At the PBEsol level, the neutral point defect V_Ba in Ba2Mg (I4/mcm) (24-atom cell) shows a density of states within about 0.4 eV of the Fermi level of 1.445 states/eV per atom.
According to PBEsol, Mg (Fm-3m) has a density of states within about 0.4 eV of the Fermi level of 0.460 states/eV per atom.
At the PBEsol level, Cu2FeSSe2 (P3m1) shows a density of states within about 0.4 eV of the Fermi level of 0.509 states/eV per atom, a spin polarisation near the Fermi level of -13.08 % and a largest spin moment on one atom of 2.564 μB.
According to r2SCAN, niobium carbide (NbC) (Immm) has a density of states within about 0.4 eV of the Fermi level of 0.343 states/eV per atom.